First-principles data

Crystal & System & Theory & Remark & Estimated residual outward kinetic energy of AlF$_3$ after escape, for a recoil energy of 6.572 eV [eV] \\
\hline
fluorinated α-Al2O3(0001), with 15.3 bridging F per nm² & recoil ejection of AlF3 from the surface, kick along the outward normal to the group AlF3 as a whole with ligands that it shared with its neighbours, which has 3 Al-O and 3 F-Al bonds to the surface and whose Al lies 0.84 Å below the highest atom, 1.37 nm² cell at 0 K & r²SCAN molecular dynamics & not checked against measurements; may be off, as the trajectory didn't conserve energy well & 0.01 \\